Simulation summary

Formula, Case, Method, Remark, "Shortest interfacial Ni–Al bond, adsorbate Ni to surface Al [angstrom]", Shortest Ni_ads–Ni_surf distance [angstrom], "Shortest interfacial Cl–Ni bond, adsorbate Cl to surface Ni [angstrom]", "Shortest interfacial Cl–Al bond, adsorbate Cl to surface Al [angstrom]", max. Ni-Cl bond length (adsorbate) [angstrom]
NiCl₂* on Al/Ni-terminated NiAl(110) precovered with 7.5 Cl*/nm², periodic surface cell of 0.94 square nanometres, rev-vdW-DF2, an adsorbed state may be short-lived, 2.35, 2.40, 2.35, 2.32, 2.11